Q: What does DFT-r2SCAN give for monoclinic Zr2AlSi2 (C2/c)?
A: The calculated band gap is 0.0 eV.

Task: estimate the DFT (LDA) result for a slab cut parallel to the (001) plane of CaO2 (calcium peroxide) (about 14 Å thick, with Mg for the outermost Ca).
Answer: calculated band gap 1.4 eV